* a-InGaZnO₄ (cooling rate 3 K/ps), Zn atom (bonded to 4 O; 3.61 Å from the defect) at an O vacancy (charge 0; the missing O was bonded to 2 Ga and 1 Zn; nearest metals Ga at 1.4 Å, Zn at 1.4 Å, Ga at 2.1 Å, Zn at 3.5 Å and Zn at 3.6 Å): r2SCAN meta-GGA (remark: not checked against measurements; a learned potential made the glass; with the core hole its sign may differ) Zn 1s BE shift (initial state only) vs. mean Zn BE of the defect-free film 0.03 eV, defect-induced initial-state shift in the Zn 1s binding energy of the same atom 0.03 eV